Computed values

UHO [#216] was studied in DFT-r2SCAN, where its Fermi-level density of states equals 0.49 per eV per atom.